Simulation summary

Crystal & Space group & Method & Net magnetic moment [μB/atom] \\
\hline
ScCo3Ru3P4 & P-6m2 & r²SCAN & 0.00 \\
Sr$_{2}$PtNpO$_{6}$ & C2/m, #12 & r²SCAN & 0.00 \\